First-principles data

Crystal; Symmetry; Case; Theory; Remark; Result
3C-SiC; F-43m, cubic; W replacing Si (W_Si), q = +2, without phonon-carrier scattering; r²SCAN + T-matrix and Boltzmann transport; "this method missed its lab check on dopants that give free carriers; the defect's scattering is probably a little low"; "lattice thermal conductivity at 300 K for a defect concentration of 1 × 10¹⁷ cm⁻³ 498 W/m·K; phonon heat conductivity for 1 × 10¹⁸ defects per cubic centimetre at 300 K 459 W/m·K; κ_lat(300 K) at a defect concentration of 1×10¹⁹ cm⁻³ 346 W/m·K; κ_ph (T = 300 K, N_def = 1 × 10²⁰ cm⁻³) 157 W/m·K"
wurtzite AlN; -; C replacing Al (C_Al), charge 0, spin moment 1 μ_B, C off-site after relaxation, direction-averaged; r²SCAN + T-matrix and Boltzmann transport; "this method missed its lab check; leaves out scattering by the defect's spin or reorientation"; "lattice thermal conductivity at 300 K for a defect concentration of 1 × 10¹⁷ cm⁻³ 344 W/m·K; phonon heat conductivity for 1 × 10¹⁸ defects per cubic centimetre at 300 K 341 W/m·K; κ_lat(300 K) at a defect concentration of 1×10¹⁹ cm⁻³ 311 W/m·K; κ_ph (T = 300 K, N_def = 1 × 10²⁰ cm⁻³) 196 W/m·K; phonon thermal conductivity at 300 K and a defect density of 1 × 10²¹ cm⁻³ 77.6 W/m·K"